Simulation summary

When a surface Zn atom (bonded to 3 O, and to O of the adsorbate; 1.2 Å below the adsorbate-free surface's top heavy atom) beside the adsorbed product of the step O-H* + Ti(OiPr)4 → O-Ti(OiPr)3* + iPrOH on (0001) face of wurtzite-structure ZnO after hydroxylation, carrying 5.6 OH bridges per nm² (coverage 0.92 × 10¹⁴ cm⁻²) is calculated with PBEsol ΔSCF on r2SCAN+rVV10 geometries (remark: its lab check passed, but had no case like this; the slab has an unscreened polarization field; the slab's own field lowers the top's lines by roughly 0.2 eV against the substrate's; its calibration, in a metal, may not carry over; the product may have lower forms), the Zn 2p3/2 binding energy (referenced to the vacuum level of the adsorbate-free surface, calibrated to one measured line) is 1024.25 eV.
When a surface Zn atom (bonded to 4 O; 2.6 Å below the adsorbate-free surface's top heavy atom) beside intact adsorbed HF on amorphous InGaZnO4 surface at a coverage of 6.9 OH per nm² (coverage 0.86 × 10¹⁴ cm⁻²) is calculated with PBEsol ΔSCF on r2SCAN+rVV10 geometries (remark: its lab check passed, but had no case like this; one small patch, and a learned potential made the glass; the surface is metastable, as it has a lower form; its calibration, in a metal, may not carry over; at best metastable, as a reacted form is lower; a bond of the surface opens), the Zn 2p3/2 binding energy (referenced to the vacuum level of the adsorbate-free surface, calibrated to one measured line) is 1025.94 eV.
When a Zn atom (in C2H5Zn; bonded to C, and to 2 O of the surface) of reacted ZnEt2 (split into C2H5Zn (on O) and C2H5 (on Al)) on bare amorphous Al2O3 (coverage 0.90 per nm²) is calculated with HSE06 ΔSCF on r2SCAN+rVV10 geometries (remark: its lab check passed, but had no case like this; one small patch, and a learned potential made the glass; its calibration, in a metal, may not carry over; other products may be lower), the Zn 2p3/2 binding energy (referenced to the vacuum level of the adsorbate-free surface, calibrated to one measured line) is 1027.87 eV.
When a Zn atom (bonded to 2 C, and to 2 Ni and Si of the surface) of intact adsorbed ZnEt2 on bare NiSi (010) substrate (Pnma axes, b < a, c) (coverage 0.44 × 10¹⁴ cm⁻²) is calculated with r2SCAN ΔSCF on r2SCAN+rVV10 geometries (remark: its lab check passed, but had no case like this; the thin slab distorts; the surface is metastable, as it has a lower form; its calibration, in a metal, may not carry over; at best metastable, as a reacted form is lower), the Zn 2p3/2 BE (vs. EF, one-point calibration to experiment) is 1021.40 eV.
When a Zn atom (in C2H5Zn; bonded to C, and to 3 O of the surface) of the adsorbed product of the step O-H* + ZnEt2 → O-ZnEt* + C2H6 on GaN(0001), with OH on three in four of the top Ga atoms and H2O on the rest (coverage 0.95 per nm²) is calculated with r2SCAN ΔSCF on r2SCAN+rVV10 geometries (remark: its lab check passed, but had no case like this; the slab has an unscreened polarization field; the surface is metastable, as it has a lower form; the slab's own field lowers the top's lines by roughly 0.2 eV against the substrate's; its calibration, in a metal, may not carry over; the product may have lower forms), the Zn 2p3/2 binding energy (referenced to the vacuum level of the adsorbate-free surface, calibrated to one measured line) is 1025.95 eV.